- O vacancy with added H near the interface of SiO2 on 4H-SiC(11-20), 0.6 Å into the amorphous SiO2 from interface 1: TASK (remark: one site in one model; shallow levels aren't counted; the passivant doesn't stay bonded at the defect) stable charge with the Fermi level at the VBM of 4H-SiC 1 e, stable charge with the Fermi level at the CBM of 4H-SiC -1 e